First-principles data

When Sc2IrCu (Fm-3m) is calculated with DFT (LDA), the volume is 15.7 Å3/atom.
When Al3AsSb2 (Imm2) is calculated with DFT (r2SCAN), the unit-cell parameter a is 4.254 Å, the lattice constant b is 12.76 Å, the unit-cell parameter c is 6.006 Å, the density is 4.069 g/cc, the avg. NN distance rNN is 2.538 Å and the smallest first-neighbour distance of arsenic is 2.469 Å.
We ran PET-OMAD-S (machine-learned potential) on Ga2AlP2As (I-4m2) ((001) in-plane biaxial strain of -1.5%) and found that its energy difference ΔE with respect to the unstrained lattice is 3.431 meV per atom and its ⟨σ∥⟩ (tension positive) is -1.778 GPa.
We ran PBEsol+DMFT on PtNiAgAl3 (P4mm) and found that its maximum dynamically screened moment of a d shell in the paramagnetic state is 0.029 μ_B, its max. d-shell μ_inst is 0.910 μ_B and its mass enhancement m*/m is 1.042.
We ran HSE03 on Ta3W2Co (P4/mmm) and found that its density of electronic states g(E) within roughly 0.2 eV on either side of the Fermi level is 0.561 states/eV per atom.
We ran DFT (LDA) on ordered In0.375Ga0.625Se0.625S0.375 (P3m1) ((0001) in-plane biaxial strain of +0.75%) and found that its volume is 24.1 Å3/atom.
We ran DFT (PBEsol) on ordered Ga0.75Al0.25P0.25As0.75 (Pmm2) ((001) in-plane biaxial strain of +3%) and found that its lowest zone-center optical phonon frequency (negative if imaginary) is 68.70 cm^-1.
When YRhAu2 (P4/mmm) is calculated with hybrid DFT (HSE06), the volume is 18.0 Å3/atom.
When RuNi (P-3m1) is calculated with MS-B86bl, the volume is 12.2 Å3/atom.
When Ti6GaC (R-3) is calculated with hybrid DFT (HSE06), the calculated band gap is 0.00 eV.
We ran MACE-MPA-0 (machine-learned potential) on Rb6Au4BrCl (I4/mmm) and found that its ΔEf is -0.83 eV/atom.
When CaNi2AgZn2 (P-3m1) (on the lattice of CaAu2AgZn2) is calculated with HSE03, the density of electronic states g(E) within roughly 0.2 eV on either side of the Fermi level is 0.410 states/eV per atom.
We ran DFT (PBEsol) on YAuOSe (Cmme) and found that its Hill shear modulus is 39.49 GPa, its modulus of elasticity (Hill average) is 103.7 GPa, its Poisson's ratio from the Hill-averaged bulk and shear moduli is 0.312, its longitudinal wave speed cL in a polycrystal is 4.085 km/s and its transverse wave speed cT in a polycrystalline solid is 2.133 km/s.
When Co2NiAl (P4/mmm) (-3% uniaxial strain along [110], other dimensions held) is calculated with hybrid DFT (HSE06), the calculated band gap is 0.00 eV.
When W3HfSe4Te4 (Pmm2) is calculated with r2SCAN+rVV10, the lowest zone-center optical phonon frequency (negative if imaginary) is 19.71 cm^-1.
When CaRu2GeAs (I4mm) is calculated with rVV10, the density of electronic states g(E) within roughly 0.2 eV on either side of the Fermi level is 0.578 states/eV per atom.